Calculated properties

Crystal & Space group & Case & Method & DOS within ~0.2 eV of EF [states/eV per atom] \\
\hline
AuNb5 & Cmmm, No. 65 & (100) surface plane, 9.2 Å thick & vdW-DF3-opt1 & 1.177 \\
Ti5Sb & Cmmm, No. 65 & (100) surface plane, 12.0 Å thick & r²SCAN+SOC & 1.162 \\